Calculated properties

At the PBE level, the hafnium molybdenum nitride Hf$_3$MoN$_2$ [Amm2, #38] (uniaxially strained by +3.6% along [001]) shows a longest center-to-vertex distance in the Hf coordination polyhedron of 2.252 Å and an average strain perpendicular to the loading direction of -0.833 %.
At the PET-OMat-S+D3(BJ) (machine-learned potential) level, the indium gallium aluminum antimonide InGaAlSb$_3$ [P3m1, #156] ((0001) plane strained biaxially by -2.4%) shows a strain energy per atom of 11.31 meV per atom and a mean in-plane normal stress in the tension-positive convention of -2.505 GPa.
At the r2SCAN level, a 2D sheet of platinum sulfide PtS$_2$ (biaxial strain ε$_∥$ = +1%) (remark: doubtful) shows a harmonic mean of the directional hole effective masses of 0.763 m_0.
At the PBE+U level, the rubidium potassium iron oxide Rb$_4$K$_2$Fe$_2$O$_5$ [C2/m, #12] shows a max. atomic spin moment m$_s$ of 3.650 Bohr magnetons.
In experiments on Si (Fd-3m), the shear modulus is 66.2 GPa, the Young's modulus is 169 GPa (along cantilever length), the Poisson's ratio is 0.223 (isotropic aggregate from single-crystal elastic data), the longitudinal speed of sound is 8.43 km/s (approximate) and the transverse speed of sound is 5.4 km/s. In experiments on Si (cubic, Fd-3m), the Knoop hardness is 1150 kgf/mm², or 11.28 GPa (298 K). According to LDA, Si-XII (remark: doubtful) has a G$_{VRH}$ of 62.12 GPa, an E$_{Hill}$ of 149.9 GPa, a Poisson's ratio (Hill) of 0.207, a calculated Vickers hardness (empirical relation) of 9.380 GPa, a v$_L$ (polycrystal) of 7.989 km s⁻¹ and an isotropic aggregate V$_S$ of 4.858 km s⁻¹.
At the PBE level, intermetallic LiMg$_2$Pt [Fm$\bar{3}$m, #225] ((111) plane strained biaxially by +1%) shows an average volume per atom of 16.8 Å³/atom.
According to LAK, PdBrCl [Cc] (+2% uniaxial strain along [100]) has a calculated band gap E$_g$ of 1.06 eV.
At the PBE level, the hafnium zirconium oxide HfZrO$_4$ [C2/m, #12] (under biaxial strain of +1% in the (010) plane, other dimensions fixed) shows an electron band mass of 0.93 m_0.
According to PBE, the scandium aluminum oxide ScAlO$_3$ [I4/mcm, #140] (remark: doubtful) has a harmonic mean of the directional hole effective masses of 1.109 m_0.
At the PW91 level, monoclinic NaOH [P21/m] (+1.5% biaxial strain in the (010) plane) shows an electron band mass of 0.48 m_0.
At the HSE06@PBE level, CdMgSSe [P3m1] shows a calculated band gap E$_g$ of 2.11 eV.
At the RPBE level, intermetallic PtAu$_4$ [Im$\bar{3}$m, #229] shows an E$_f$ of 0.30 eV per atom.